Simulation summary

Hf$_{2}$SSe$_{3}$ (No. 156), point defect V$_{Se}$ (q = 0) (site 2 of 3), 24 atoms/cell / revTPSS (remark: doubtful: the moment doesn't fit the electron count, so bands are partly filled on this k-mesh) / total spin moment per cell 1.556 μ_B / maximum local spin moment 0.226 μ_B
SrGaF$_{5}$ (No. 15), point defect S$_{F}$ (site 3 of 3), 1 out of 20 / r2SCAN+D3(BJ) / total spin moment per cell 1 μ_B / maximum local spin moment 0.637 μ_B
K$_{2}$TiS$_{3}$ (No. 15), point defect Bi$_{Ti}$, 1 out of 4 / HLE16 (remark: doubtful: the moment doesn't fit the electron count, so bands are partly filled on this k-mesh) / total spin moment per cell 0.882 μ_B / maximum local spin moment 0.113 μ_B
Cu3Au-type MnNi$_{3}$, point defect Ga$_{Ni}$, 1 out of 24 / r2SCAN+rVV10 (remark: doubtful) / total spin moment per cell 43.34 μ_B
Ca$_{4}$Bi$_{6}$O$_{13}$ (No. 6), point defect K$_{Ca}$, 1 out of 8 / r2SCAN+D4 / total spin moment per cell 1 μ_B / maximum local spin moment 0.227 μ_B
In$_{8}$As$_{5}$Sb$_{3}$ (No. 6), point defect Ti$_{In}$ (site 8 of 8), 1 out of 16 / PBEsol (remark: doubtful: the moment doesn't fit the electron count, so bands are partly filled on this k-mesh) / total spin moment per cell 0.778 μ_B / maximum local spin moment 0.588 μ_B
Sc$_{2}$In$_{3}$Ga$_{3}$N$_{8}$ (No. 8), point defect V$_{Ga}$ (q = 0) (site 3 of 3), 32 atoms/cell / PBEsol (remark: doubtful: the cell, or its vacuum, may be too small for this result) / total spin moment per cell 1 μ_B / maximum local spin moment 0.317 μ_B
Ba$_{2}$CuWO$_{6}$ (No. 139), point defect Cl$_{O}$ (5-fold site), 1 out of 24 / r2SCAN+rVV10 / total spin moment per cell 3 μ_B / maximum local spin moment 0.593 μ_B